Simulation summary

At the transition-state theory on ωB97M-V//r²SCAN+rVV10 level, the reaction O-H* + Ru(EtCp)(dmpd) → O-Ru(EtCp)* + Hdmpd (Ru(EtCp)(dmpd) = (2,4-dimethylpentadienyl)(ethylcyclopentadienyl)ruthenium) at a full inhibitor layer of trimethoxy(propyl)silane (bound by Si(nPr)(OMe)3 + H* → SiC5H13O2* + CH4O; 2.8 per nm²) on amorphous SiO2 with 4.1 OH/nm² (lateral cell area 1.45 nm², under 10 Pa of gas) (remark: not checked against measurements; from a constrained structure, not a true saddle; one patch of a glass that a learned potential made; the slab has a lower form; with estimated vibrations) shows an Arrhenius activation energy of the surface reaction starting from the adsorbed state at 250 °C of 3.77 eV, a log10 of the forward rate constant from the adsorbed state (s⁻¹) at 250 °C of -23.0 and a log10 of the reactive sticking coefficient at 250 °C of -35.8.
At the transition-state theory on r²SCAN+rVV10 level, the reaction NH2* + phenol → OPh* + NH3 on amorphous Si3N4 with 4.3 NH2 and 4.3 NH per nm² (1.16 nm² cell, gas at 10 Pa) (remark: this method missed its lab check on sticking probabilities; its edge-sharing tetrahedra may be unusually reactive; one patch of a glass that a learned potential made; the slab has a lower form; with estimated vibrations) shows an Arrhenius activation energy of the surface reaction starting from the adsorbed state at 250 °C of 1.25 eV, a log10 of the attempt frequency for reaction from the adsorbed state in s⁻¹ at 250 °C of 12.3, a log10 of the forward rate constant from the adsorbed state (s⁻¹) at 250 °C of 0.3, a log10(k_−1/s⁻¹) for the reverse step at 250 °C of -0.7 and a log10 of the reactive sticking coefficient at 250 °C of -7.7.
According to transition-state theory on r²SCAN+rVV10, the reaction HfCp(NMe2)3 → C11H22HfN3* + H* (by C-H scission; HfCp(NMe2)3 = (cyclopentadienyl)tris(dimethylamido)hafnium) at a full inhibitor layer of pivalic acid (bound by tBuCOOH → C5H9O2* + ½ H2; 3.8 per nm²), less one molecule per cell, on bare Ru(0001) (1.57 nm² cell, gas at 10 Pa) (remark: not checked against measurements; an unconfirmed saddle; the inhibitors move aside, over an unknown barrier; with estimated vibrations) has an Arrhenius activation energy of the surface reaction starting from the adsorbed state at 250 °C of 0.60 eV, a log10 of the attempt frequency for reaction from the adsorbed state in s⁻¹ at 250 °C of 8.4, a log10 of the forward rate constant from the adsorbed state (s⁻¹) at 250 °C of 2.6, a log10(k_−1/s⁻¹) for the reverse step at 250 °C of 3.3 and a log10 of the reactive sticking coefficient at 250 °C of -10.4.